We ran r2SCAN+rVV10 on P63/mmc NbSe2(0001) on P63/mmc Ti(0001) and found that its work of separation is 3.01 J/m², its shortest distance across is 2.47 Å and its contact potential is 1.04 eV. When a film of ScAlN2(100) (Pmc21) [wurtzite (11-20)] on CdTe(110) (F-43m) is calculated with r2SCAN+rVV10, the work of separation is 0.732 J/m², the shortest distance across is 2.18 Å and the interface dipole is -1.76 eV.